DFT results

SnSSe (S-Sn-Se from the bottom) on ZrSe₂ bilayer as its top layer slides from the AbC AcB into the AbC BaC stacking, stacking order: bottom → top, anions: uppercase, in-plane lattices: strained to match; optB86b-vdW (remark: not checked against measurements); lattice constant 3.757 Å
bilayer of GaSe-type Ga2SeTe (Se-Ga-Ga-Te from the bottom) on ZrSe2 sliding from AbC AccA to AbC BaaB stacking, stacking order: bottom → top, anions: uppercase, in-plane lattices: strained to match; DFT (LDA) (remark: not checked against measurements); lattice constant 3.789 Å
bilayer of GaSe-type GaInS2 (S-In-Ga-S from the bottom) on GaSe-type GaInS2 (S-Ga-In-S from the bottom) sliding from AbbA BaaB to AbbA CbbC stacking, stacking listed bottom to top, anions in uppercase; rev-vdW-DF2 (remark: not checked against measurements); lattice constant (fixed at the lone layer's) 3.734 Å; peak interlayer shear stress (out of AbbA BaaB stacking) 278 MPa
a 5-layer stack of InSe in AbbA BccB AbbA CaaC AbbA stacking, sites lettered from the bottom, anions in capitals; rev-vdW-DF2 (remark: not checked against measurements); lattice constant (fixed at the lone layer's) 4.035 Å; electrostatic potential step (vacuum above minus below) -2.2 mV; out-of-plane 2D polarization (positive upward) -0.019 pC/m
SnSSe (Se-Sn-S from the bottom) on HfSe₂ bilayer as its top layer slides from the AbC AcB into the AbC BaC stacking, stacking order: bottom → top, anions: uppercase, in-plane lattices: strained to match; rev-vdW-DF2 (remark: not checked against measurements); lattice constant 3.746 Å; change in the electrostatic potential step (vacuum above minus below) -111.8 mV; switchable 2D polarization (half the magnitude of the change in the vertical dipole per area) 0.495 pC/m